Calculated properties

Si(100)-(2×1), with one H on each dimer atom, etch step H2O2(g) → OH (on the site's neighbour Si) + OH (on the site's own Si), with the surface's Si-Si parted (the first reaction of H2O2 near the Si-O back bond of (*O)2(*SiH)SiH; O inserted in two of its back bonds), 1.18 nm² cell / HSE06-D3(BJ)//r2SCAN+rVV10 (remark: r2SCAN+rVV10 missed its lab check on barriers; another bond may react more easily) / activation energy from the adsorbed state 0.87 eV / transition state energy ETS referenced to the free reactants 0.63 eV / back-reaction barrier 6.48 eV / overall barrier height (largest energy of any state relative to any preceding state) 0.87 eV
α-cristobalite SiO2(101) with 4.9 single silanols per nm², reaction O-SiH2(NHtBu)* + H2O → O-SiH2(OH)* + tBuNH2 (co-reactant's ligand exchange; following O-H* + SiH2(NHtBu)2 → O-SiH2(NHtBu)* + tBuNH2; the grafted Si is bonded to one O of the surface), 1.63 nm² cell / ωB97M-V//r2SCAN+rVV10 (remark: r2SCAN+rVV10 missed its lab check on barriers; the saddle covers only part of the step) / activation energy from the adsorbed state 0.59 eV / relative energy of the transition state (zero = separated reactants) -0.09 eV / reverse activation energy from the adsorbed products 1.02 eV / ΔE‡_overall, largest rise from any state to a subsequent one, desorption step included 0.79 eV
otherwise H-saturated Si(110), reaction SiHCl3(g) → SiHCl2* + Cl* (dissociative adsorption) at two bonded surface atoms (bare Ge and bare Ge), surface supercell of 1.25 nm² / rev-vdW-DF2//r2SCAN+rVV10 (remark: r2SCAN+rVV10 missed its lab check on barriers) / activation energy from the adsorbed state 0.47 eV / relative energy of the transition state (zero = separated reactants) 0.12 eV / reverse barrier height Eb,rev 1.50 eV / energetic span δE, max(Ej − Ei) with state j after state i 0.47 eV